Computed values

[LDA] CdCuMg4O6 (P2/m, monoclinic): density = 5.240 g/cm³, mean distance to the nearest neighbour = 2.042 Å, lattice constant a = 5.261 Å, lattice constant b = 2.960 Å, lattice constant c = 7.540 Å, β of the conventional cell = 94.78 °
[r²SCAN+D3(BJ)] B7InP8 (Pmm2, orthorhombic): density = 2.652 g/cm³, mean distance to the nearest neighbour = 1.878 Å, lattice constant a = 3.262 Å, lattice constant b = 7.194 Å, lattice constant c = 11.69 Å, mean distance from the In site to its 3 nearest neighbours = 2.287 Å
[PBE] FeInPd6 (P4/mmm, tetragonal): density = 10.75 g/cm³, mean distance to the nearest neighbour = 2.754 Å, lattice constant a = 3.981 Å, lattice constant c = 7.887 Å, mean distance from the In site to its 12 nearest neighbours = 2.853 Å
[PBE] ordered Cd0.5Zn0.5Se (R3m, rhombohedral): density = 5.222 g/cm³, mean distance to the nearest neighbour = 2.536 Å, lattice constant a = 4.214 Å, lattice constant c = 20.82 Å, mean distance from the Se site to its 4 nearest neighbours = 2.591 Å